* Au: DFT-PBEsol C44 35.17 GPa [experiment: C44 = 42.4 GPa (cubic, single crystal, 298 K, adiabatic)]
* In2GaAl3P6 (space group Cm, monoclinic), uniaxial [010] strain of +1%: DFT-PBEsol atomic volume 22.0 Å³/atom
* NbGa3 (space group I4/mmm): DFT-PBEsol N(E) within ~0.2 eV of E_F 0.156 states/eV per atom, average band velocity magnitude at E_F 3.551 10⁵ m/s
* Sn2PtSSe5, ultrathin sheet, +4.5% in-plane biaxial strain: DFT (LDA) (remark: doubtful) VBM depth below vacuum 6.25 eV
* HfNbTi2Si4 (space group Pmmm, orthorhombic), (100)-plane biaxial strain: +1.6%, cell clamped out of plane: DFT-PBEsol N(E) within ~0.2 eV of E_F 0.586 states/eV per atom, energy relative to the unstrained structure 7.187 meV per atom, mean in-plane stress σ_∥ (positive = tensile) 4.835 GPa
* HfSi5N8 (space group R-3m): DFT-PBEsol Debye characteristic temperature from elastic data 917.8 K
* rock-salt GeC: TPSS (remark: doubtful: it includes the strain energy of another functional's geometry) energy relative to the R-3m phase 622.3 meV per atom
* La7Co2Ag (space group P4/mbm, tetragonal): DFT-PBE maximum site-projected spin moment 0.000 μ_B